{"formula": "adsorbed AlCl2 on Al-terminated RuAl(100)", "xc": "optB88-vdW//rev-vdW-DF2", "remark": "the same calculation in rev-vdW-DF2 missed its lab check", "formation energy E_f with respect to solid aluminum and gaseous HCl and H2 [eV]": -3.35}
{"formula": "antipolar orthorhombic (Pbca) HfO2 co-doped with 6.25 cat.% Y and 6.25 cat.% Nb", "case": "stress-free, one quasi-random Hf28Y2Nb2O64 cell", "xc": "r²SCAN+rVV10", "remark": "not checked against measurements", "calculated energy gap (counting any defect levels) [eV]": 3.60}